formula, case, method, remark, ⁷¹Ga C_Q [MHz]
a-InGaZnO4 obtained at a quenching rate of 270 K ps⁻¹, "Ga atom (bonded to 4 O; 3.11 Å from the defect) at an O vacancy holding one H (charge +1; as H on metal; the missing O was bonded to 1 In and 2 Zn; nearest metals Zn at 1.8 Å, In at 2.2 Å, Zn at 2.3 Å, In at 2.8 Å and Ga at 3.1 Å)", HSE06 on r2SCAN geometries, such values missed their lab check; a learned potential made the glass; includes a lasting rearrangement of the glass, -21.2